Calculated properties

gaseous Y(MeCp), name: (methylcyclopentadienyl)yttrium / binary-encounter-Bethe (BEB) theory on G0W0 levels//ωB97X-D3(BJ) (remark: not checked against measurements; a ground state's spin is unsure) / peak electron-impact TICS 21.7 Å² / electron energy at the ionization cross section maximum 60 eV
gaseous W(CO)5(PMe3)⁺, doublet, cation of: pentacarbonyl(trimethylphosphine)tungsten / ωB97X-D3(BJ) / maximum C–W–P valence angle 174 deg
TiN(111)/Hf₀.₅Zr₀.₅O₂ (orthorhombic)/TiN(111) + 5.6 O/nm², O atom (bonded to 1 Ti at 1.91 Å and 2 Zr at 2.01 to 2.13 Å; 2.5 Å from the defect's centre; 1.9 Å into the orthorhombic Hf0.5Zr0.5O2 from the electrode's outer plane that the polarization points away from) at interstitial O (1.5 Å into the orthorhombic Hf0.5Zr0.5O2 from the electrode's outer plane that the polarization points away from) in a stack / PBEsol ΔSCF on r2SCAN geometries (remark: atoms' shifts narrowly missed their lab check; one small model of the interface; the oxide has a head-to-head domain wall; includes a wider rearrangement of the stack; atoms move off their sites; the shift's zero is unsure by a few tenths of an eV) / ΔBE O 1s vs. the mean reference line at 3 to 5.5 Å from the metal in pristine o-Hf₀.₅Zr₀.₅O₂ -1.52 eV / initial-state part of the O 1s shift (relative to the mean line 3 to 5.5 Å from the metal in the orthorhombic Hf0.5Zr0.5O2 without the defect) -1.17 eV / final-state (screening) part of the O 1s shift (relative to the mean line 3 to 5.5 Å from the metal in the orthorhombic Hf0.5Zr0.5O2 without the defect) -0.35 eV
monoclinic ZrO2 in P21/c, Mg on Zr's site next to Si on Zr's site, charge -2 / r²SCAN / Bader partial charge q on one zirconium atom lying 4.3 Å from the defect center 2.64 e / Bader partial charge q on one oxygen atom lying 4.5 Å from the defect center -1.30 e
Sn-substituted Pca2₁ Hf₀.₅Zr₀.₅O₂, 6.25% of cation sites, (111) film, -2% biaxial strain, Hf₁₅Zr₁₅Sn₂O₆₄ SQS cell, single domain, axis 1 = long axis, axis 3 ∥ P (fluorite reference) / DFT-LDA (remark: not checked against measurements) / d33,f along the film normal -2.75 pm/V
Al₀.₆₇Sc₀.₃₃N in the zinc blende structure with silicon occupying 4.17% of the cation sites and carbon 4.17% of the anion sites, zero stress, one Al₃₀Sc₁₆Si₂C₂N₄₆ special quasirandom structure (SQS) / r2SCAN+rVV10 (remark: not checked against measurements) / a-axis lattice parameter 4.530 Å
amorphous In-Ga-O with In:Ga = 1:1, O atom (bonded to 2 In and 1 Ga; 3.30 Å from the defect) at an O vacancy (charge +2; the missing O was bonded to 1 In and 2 Ga; nearest metals Ga at 1.8 Å, In at 1.9 Å, Ga at 2.9 Å, Ga at 3.2 Å and In at 3.7 Å) / r²SCAN (remark: not checked against measurements; a learned potential made the glass; without the cell's charged background, about 0.2 eV higher per unit of positive charge; with the core hole its sign may differ) / O 1s binding energy shift without final-state effects, relative to the O average in the defect-free film -0.33 eV / change in the atom's initial-state O 1s binding energy on introducing the defect -0.45 eV
atomic F on the Mo/Si-terminated tetragonal MoSi2(110) surface, F at its most stable site, 1.9 atoms/nm² / rev-vdW-DF2 / maximum host-atom displacement 0.18 Å / strain energy in the host matrix 0.20 eV
amorphous HfO₂ with 6.7 OH groups/nm², surface O atom (bonded to H and Hf, and to Hf of the adsorbate; 0.1 Å above the adsorbate-free surface's top heavy atom) beside reacted Hf(NEtMe)4 (turned into C12H33HfN4 (with H from the slab, on O)), coverage 0.42 × 10¹⁴ cm⁻² / PBEsol ΔSCF on r2SCAN+rVV10 geometries (remark: its lab check passed, but had no case like this; one small patch, and a learned potential made the glass; other products may be lower) / O 1s BE (vs. E_vac of the adsorbate-free surface, one-point calibration to experiment) 536.07 eV / oxygen 1s core-electron binding energy shift (ΔCEBE) from the same level in the substrate 1.56 eV
amorphous Si2N2O with 1.7 NH2, 3.4 OH and 3.4 NH per nm², O atom (in C2HF3O2; bonded to C, and to Si of the surface) of reacted CF3COOH (inserted into a surface Si-N bond), coverage 0.85 per nm² / r2SCAN ΔSCF on r2SCAN+rVV10 geometries (remark: not checked against measurements; one small patch, and a learned potential made the glass; the surface is metastable, as it has a lower form; other products may be lower) / O 1s XPS chemical shift referenced to the O atom bonded to C in the free CF₃COOH molecule -1.93 eV / O 1s binding-energy shift excluding final-state relaxation, relative to O bound to C in gaseous CF₃COOH -0.31 eV / screening contribution to the O 1s binding energy shift with respect to O bound to C in gaseous CF₃COOH -1.62 eV
Si-on-Al substitutional defect near the amorphous Al₂O₃/amorphous SiO₂ heterointerface, interface 2, depth 0.1 Å into a-Al₂O₃, 4 oxygen neighbors / HSE (remark: one site in one model; this method missed its lab check) / isotropic 27Al hyperfine parameter at the most spin-polarized atom in charge state 0 594.7 MHz
the reaction Al(C2H5)2(Cp)* → Al(C2H5)2* + (Cp)* on Al/Ru-terminated RuAl(110) / RPBE//rev-vdW-DF2 (remark: an adsorbate's ring lies on the surface, and has nearly left its metal) / activation energy from the adsorbed reactant 0.09 eV
SiO₂(101) (α-cristobalite, single SiOH: 4.9 nm⁻²), In atom (in C6H18ClInSbSi2; bonded to Cl and Sb, and to 2 O of the surface) of the adsorbed product of the step O-InCl2* + Sb(SiMe3)3 → O-InCl(Sb(SiMe3)2)* + SiMe3Cl (earlier: InCl3 monomer binds at O-H and loses Cl as HCl), coverage 0.61 × 10¹⁴ cm⁻² / r2SCAN+rVV10 (remark: the product may have lower forms) / bond distance R(In–Cl) 2.39 Å / bond distance R(In–Sb) 2.72 Å / minimum adsorbate–substrate bond length d(In–O) 2.03 Å / longest In–O bond length to the surface 2.33 Å / Δz above the uppermost heavy atom of the adsorbate-free surface 1.1 Å
Si₀.₅Ge₀.₅(100)-(2×1) with one H on each dimer atom, then O added at 1.6 per nm², recoil ejection of SiHO from the surface, outward-normal kick to the whole SiHO group incl. shared ligands, 2 Si-Ge and 1 O-Si bonds to the surface, Si 1.36 Å below the highest atom, 1.22 nm² cell, 0 K, one trajectory, 10.34 eV recoil / r2SCAN molecular dynamics / largest displacement of any substrate atom when the SiHO fragment breaks free of the surface 0.58 Å
CaF₂ in Fm-3m, Rh-for-Ca substitution / HSE (remark: less sure for a partly filled d or f shell; the carriers may be the host's own; a charge may not be stable; the host's gap may be too narrow) / (+3/+2) thermodynamic transition level above the valence band edge 0.74 eV / (+3/+2) thermodynamic transition level below the conduction band edge 8.70 eV
bare GaN (10-10) substrate, surface N atom (bonded to 3 Ga, and to Si of the adsorbate; 0.1 Å above the adsorbate-free surface's top heavy atom) beside reacted SiH3(NiPr2) (split into C6H16NSi (on Ga and N) and H (on Ga)), coverage 1.01 × 10¹⁴ cm⁻² / HSE06 ΔSCF on r2SCAN+rVV10 geometries (remark: its lab check passed, but had no case like this; other products may be lower) / N 1s BE (vs. E_vac of the adsorbate-free surface, one-point calibration to experiment) 402.37 eV / nitrogen 1s core-electron binding energy shift (ΔCEBE) from the same level in the substrate 0.58 eV
single W adatom on Ta(110) with Au in a quarter of its top layer / transition-state theory on r2SCAN+rVV10 (remark: not checked against measurements; the added element's arrangement is assumed) / site-to-site jump frequency per path along the easiest direction at 25 °C 8.6e-14 s⁻¹ / site-to-site jump frequency per path along the easiest direction at 100 °C 1.2e-08 s⁻¹ / site-to-site jump frequency per path along the easiest direction at 250 °C 0.0081 s⁻¹ / site-to-site jump frequency per path along the easiest direction at 400 °C 14 s⁻¹
La₂O₃ (amorphous), reaction La-O + NH3 → La-NH2 + H-O of one molecule with one La-O bond, one representative bond of length 2.34 Å between the attacked La (bound to 7 O) and the departing O (bound to 4 La, at 96°, 102° and 102° to the bond) / r2SCAN+rVV10 (remark: barely checked against measurements; a learned potential made the glass; other bonds change too; probably about 0.2 eV too low, to judge by coupled cluster on molecules; the search is unsure in glasses with a metal; the attacked bond doesn't fully break; a higher saddle may lie on the way) / E(TS) − E(free molecule) − E(empty glass) 1.22 eV
low-density a-InGaZnO₄ (ρ = 4.75 g/cm³), In atom (bonded to 6 O; to 5 O without the defect; 3.97 Å from the defect) at an O vacancy (charge +2; the missing O was bonded to 2 In and 1 Ga; nearest metals Ga at 2.1 Å, In at 2.3 Å, In at 3.2 Å, In at 3.2 Å and Zn at 4.0 Å) / LAK on r2SCAN geometries (remark: such values missed their lab check, which had only other elements; a learned potential made the glass; includes a lasting rearrangement of the glass; the sign means little, as η is near 1) / ¹¹⁵In NMR quadrupolar coupling parameter C_Q -243 MHz
Rh in Fm-3m, surface step with line direction [001] on the (110) plane, vicinal (650), 14.7 Å terraces, step height 1 ML, no reconstruction, Rh site with CN = 9 for r_cut = 3.20 Å / GGA-PBEsol / outward relaxation perpendicular to the vicinal surface relative to the bulk-terminated position -0.04 Å / mean bond-length relaxation (d − d_bulk)/d_bulk -0.9 % / centre of gravity of the occupied d states referenced to the Fermi energy -2.63 eV
reaction HfH(NH2)CpCl* → Hf(NH2)CpCl* + H* on Hf/N-terminated HfN(100) / rev-vdW-DF2 (remark: this method missed its lab check) / activation energy from the adsorbed reactant 0.98 eV
gaseous In(vinyl)3, name: trivinylindium / binary-encounter-Bethe (BEB) theory on G0W0 levels//ωB97X-D3(BJ) (remark: not checked against measurements) / total EI cross section (10 eV) 0.122 Å² / total EI cross section (12 eV) 1.49 Å² / total EI cross section (15 eV) 3.89 Å² / total EI cross section (20 eV) 8.31 Å² / total EI cross section (30 eV) 14.6 Å² / total EI cross section (50 eV) 19.6 Å²
aqueous cleavage of the Si-O bond of Si(OH)3-OAs(OH)2 (a cluster model of arsenic-doped oxide) by OH⁻ with N(CH3)4⁺, associative route in 1 M pre-associated etchant with 3 extra explicit solvent waters / r2SCAN-D4/SMD//B3LYP-D4 (remark: this method missed its lab check) / relative Gibbs energy of the pre-reactive complex (25 °C, separated reactants as zero) -30.9 kJ mol⁻¹ / G_rel of the Si–O bond-forming, H-transfer transition state TS1 (25 °C, zero at separated reactants) 12.5 kJ mol⁻¹ / ΔG(separated reactants → intermediate adduct) at 25 °C 2.7 kJ mol⁻¹ / G(TS2) − G(separated reactants) for the Si–O bond-breaking step at 25 °C 10.9 kJ mol⁻¹ / product-complex free energy at 25 °C, referenced to the free reactants -28.1 kJ mol⁻¹
metal-ferroelectric-metal stack of (111)-oriented Pca2_1 Hf₀.₅Zr₀.₅O₂ and Pt(111) electrodes at zero bias, 6 cation planes thick, ordered alloy, fcc Pt strained to fit the film, abrupt single-domain model, polarization counted from cubic fluorite, with Al in place of all the outermost cations and 1/2 O removed for each outermost cation at its top interface, at the top electrode / TASK on r2SCAN+rVV10 geometries (remark: the same calculation in r2SCAN+rVV10 missed its lab check; an electrode reconstructed; includes any change in the interface's bonding) / ΔΦB for electrons (P away from electrode − P toward electrode) -0.53 eV